Within DFT (r2SCAN), Nb3Al2 (space group P4/mbm) (remark: without LO-TO splitting) is found to have a highest zone-center phonon frequency of 477 cm-1. Hg₂Zn₆S₅Se₃ (space group P3m1) was studied in DFT (PBEsol) (remark: without LO-TO splitting), where its highest zone-center phonon frequency equals 330 cm-1. Within DFT (r2SCAN), AgSn₂Te₃ (space group Immm) (+2% [010] uniaxial strain) (remark: without LO-TO splitting) is found to have a highest zone-center phonon frequency of 119 cm-1. Within DFT (PBEsol), Ca₃Ga₂As₄ (space group C2/c) (remark: without LO-TO splitting) is found to have a highest zone-center phonon frequency of 263 cm-1. GaAlB₂P₄ (space group Amm2) ((001) biaxial strain, ε = -1%) was studied in hybrid DFT (HSE06) (remark: without LO-TO splitting), where its highest zone-center phonon frequency equals 706 cm-1. Ta₂TiSi₂C₅ (space group P3m1) ((112̄0) biaxial strain, ε = -4.5%) was studied in DFT (r2SCAN) (remark: without LO-TO splitting), where its highest zone-center phonon frequency equals 838 cm-1. InPbI₂Br (space group Cm) was studied in PET-MAD-S 1.6 (machine-learned potential) (remark: without LO-TO splitting), where its highest zone-center phonon frequency equals 130 cm-1. AlS (space group P6₃/mmc) was studied in DFT-LDA (remark: without LO-TO splitting), where its highest zone-center phonon frequency equals 500 cm-1. Within DFT (r2SCAN), CoNi (space group Pm3̄m) (remark: without LO-TO splitting) is found to have a highest zone-center phonon frequency of 253 cm-1. Within DFT (PBEsol), In₄BAs₂PSb₂ (space group Cm) ((001) biaxial strain, ε = -1.6%) (remark: without LO-TO splitting) is found to have a highest zone-center phonon frequency of 580 cm-1. Ge₅SiN₈ (space group F4̄3m) ((111) biaxial strain, ε = -1.5%) was studied in DFT (PBEsol) (remark: without LO-TO splitting), where its highest zone-center phonon frequency equals 890 cm-1. Cd₂STe (space group P3m1) was studied in DFT (PBEsol) (remark: without LO-TO splitting), where its highest zone-center phonon frequency equals 281 cm-1. Within DFT (PBEsol), MgYPdAg (space group F-43m) (remark: without LO-TO splitting) is found to have a highest zone-center phonon frequency of 223 cm-1. Within DFT (PBEsol), Ca₃Ta₂O₈ (space group C2/m) (remark: without LO-TO splitting) is found to have a highest zone-center phonon frequency of 890 cm-1. Within DFT (r2SCAN), Hg₂Cd₂Se₂TeS (space group P1) (remark: without LO-TO splitting) is found to have a highest zone-center phonon frequency of 257 cm-1. Rb₂YbCl₄ (space group I4/mmm) was studied in DFT (r2SCAN) (remark: without LO-TO splitting), where its highest zone-center phonon frequency equals 264 cm-1.